First-principles data

Within MS-B86bl, FeMnB<sub>2</sub> (#38) is found to have an enthalpy of formation of -0.4 eV per atom.

AuTaF6 (P42/mcm) was studied in SevenNet-0 (machine-learned potential) (remark: without LO-TO splitting), where its highest-frequency Γ mode without LO–TO splitting equals 671 cm⁻¹.